{"formula": "near-interface Mo vacancy in the amorphous SiO2/monolayer MoS2 stack", "case": "3.1 Å deep in single-layer MoS2 (interface 2), S-coordinated site, CN = 6", "xc": "HSE06+D3(BJ)", "remark": "one site in one model; includes a wider rearrangement of the stack; the carrier is trapped on other atoms nearby; not converged with the cell's size; this method missed its lab check", "vertical level above valence band of monolayer MoS2 (charge +1 to 0) [eV]": 0.52, "relaxation energy after the vertical transition (charge +1 to 0) [eV]": 0.27, "vertical level above valence band of monolayer MoS2 (charge 0 to +1) [eV]": -0.01, "relaxation energy after the vertical transition (charge 0 to +1) [eV]": 0.26, "mass-weighted displacement ΔQ between the charge states (+1/0) [amu^½ Å]": 3.1}